We ran SevenNet-l3i5 (machine-learned potential) on tetragonal In2 Rh2 Zn1 (P4/mbm, no. 127) and found that its shear modulus (Hill average) is 17.75 GPa, its Young's modulus (Hill average) is 50.72 GPa, its elastic constant C11 is 127.5 GPa, its elastic constant C12 is 121.7 GPa, its elastic constant C13 is 105.7 GPa and its elastic constant C33 is 150.3 GPa.